First-principles data

the reaction cyclo[C(CHCH)CCHCHCH]* → cyclo[C(CCH)CCHCHCH]* + H* on Ir(211) by r²SCAN+rVV10//rev-vdW-DF2 (remark: not checked against measurements) -> reaction energy (each species adsorbed separately) -0.49 eV
reaction (MeCp)* → cyclo[C(CH2)CHCHCHCH]* + H* on Al/Sc-terminated Al3Sc(111) by RPBE//rev-vdW-DF2 (remark: not checked against measurements) -> reaction energy (each species adsorbed separately) 0.29 eV
methylated a-SiO2 slab modeling SiOCH, bearing 2.8 Si-CH3 groups and 1.4 OH groups per nm², reaction O-H* + Ru(chd)(CO)3 → O-Ru(CO)3(chd·H)* (Ru(chd)(CO)3 = tricarbonyl(1,3-cyclohexadiene)ruthenium) at a full inhibitor layer of butylphosphonic acid (bound by BuPO3H2 + OH* → PC4H10O3* + H2O; 0.7 per nm²), slab cell with a surface area of 1.45 nm² by rev-vdW-DF2//r²SCAN+rVV10 (remark: not checked against measurements; one patch of a glass that a learned potential made; the slab may have a lower form) -> reaction energy (from the separated reactants to the adsorbed products) 1.78 eV
Ru(0001) (clean surface), reaction Hf(NMe2)4 → Hf(NMe2)3* + NMe2* (Hf(NMe2)4 = tetrakis(dimethylamido)hafnium) at a full inhibitor layer of chlorotrimethylsilane (bound by SiMe3Cl → SiC3H8Cl* + ½ H2; 1.9 per nm²), slab cell with a surface area of 1.57 nm² by r²SCAN+rVV10 (remark: not checked against measurements; other bonds change too; the inhibitors move aside, over an unknown barrier) -> reaction energy (from the separated reactants to the adsorbed products) -2.34 eV
CH3NC(CH2)NCH3* → CH3NC(CH2)NCH2* + H* step on the Si-terminated RhSi(011) slab (MnP prototype, axes b < a < c) by r²SCAN+rVV10//rev-vdW-DF2 (remark: not checked against measurements) -> reaction energy (each species adsorbed separately) 0.41 eV
splitting of surface-bound CCCC into 2 surface-bound C2 fragments on silicon-terminated NiSi2(111) by RPBE//rev-vdW-DF2 (remark: not checked against measurements; the surface itself rearranges) -> reaction energy (each species adsorbed separately) 0.26 eV
W(110) (clean surface), reaction [C2H5S]* + HfCl4 → Cl* + [C2H5S]HfCl3 at a full inhibitor layer of diethyl disulfide (bound by Et2S2 → 2 C2H5S*; 2.7 per nm²), slab cell with a surface area of 1.48 nm² by rev-vdW-DF2//r²SCAN+rVV10 (remark: not checked against measurements) -> reaction energy (from the separated reactants to the adsorbed products) -0.28 eV, reaction energy (from the separated reactants to the separated products) 0.96 eV
the reaction SiHF* → SiH* + F* on Si-terminated C54-TiSi2(111) by optB88-vdW//rev-vdW-DF2 (remark: not checked against measurements) -> reaction energy (each species adsorbed separately) 0.34 eV
MoO(OH)Cl2* → Mo(OH)Cl2* + O* on the Mo/N-terminated β-Mo2N(001) surface by optB88-vdW//rev-vdW-DF2 (remark: this method puts whole depositions too far uphill) -> reaction energy (each species adsorbed separately) 0.99 eV
elementary step SiBr2N(CH3)2* + * → N(CH3)2* + SiBr2* on Si-terminated Mo3Si(110) by rev-vdW-DF2 (remark: not checked against measurements) -> reaction energy (each species adsorbed separately) 0.30 eV
reaction Ta(HN(CH3)2)(N(CH3)2)(NH)* → Ta(N(CH3)2)(NH)* + HN(CH3)2* on N-terminated ε-TaN(10-11) by r²SCAN+rVV10//rev-vdW-DF2 (remark: this method puts whole depositions too far uphill) -> reaction energy (each species adsorbed separately) -0.28 eV
the reaction CH3CHCH3* → CH3CHCH2* + H* on Al-terminated γ-TiAl(110) by optB88-vdW//rev-vdW-DF2 (remark: not checked against measurements) -> reaction energy (each species adsorbed separately) 0.05 eV
the reaction Mo(CH2CHCH2)* + O* → Mo(CH2CCH2)* + OH* on Mo(321) by rev-vdW-DF2 (remark: this method puts whole depositions too far uphill) -> reaction energy (each species adsorbed separately) 0.63 eV
H/Si(110) surface, H-covered everywhere but the reaction site, reaction Ge2H6(g) → GeH3* + GeH3* (dissociative adsorption; GeH3 goes to the Si atom and GeH3 to the Ge atom) at two bonded surface atoms (bare Si and bare Ge), lateral cell area of 1.25 nm² by RPBE//r²SCAN+rVV10 (remark: not checked against measurements; other bonds change too; the product isn't quite the equation's) -> reaction energy (from the separated reactants to the product) 0.11 eV
reaction Co(acac)* + H* → Co* + Hacac* on Co(0001), Hacac: acetylacetone (enol), acac: acetylacetonate by r²SCAN+rVV10//rev-vdW-DF2 (remark: this method puts whole depositions too far uphill) -> reaction energy (each species adsorbed separately) 0.95 eV
amorphous HfO2 with 6.7 OH per nm², reaction O-H* + MoO2Cl2 → O-MoO2Cl* + HCl at a full inhibitor layer of aniline (bound by aniline + OH* → C6H6N* + H2O; 4.2 per nm²), 1.19 nm² cell by rev-vdW-DF2//r²SCAN+rVV10 (remark: not checked against measurements; one patch of a glass that a learned potential made) -> reaction energy (from the separated reactants to the separated products) 0.25 eV